Calculated properties

## amorphous InGaZnO4 of low density (5.53 g/cm³), O atom (bonded to 1 Ga and 3 Zn at 1.86 to 2.08 Å), defect-free, quenched sample 5
r2SCAN with semicore states results
remark: such values missed their lab check; a learned potential made the glass; the sign means little, as η is near 1
¹⁷O quadrupolar coupling constant C_Q: 2.47 MHz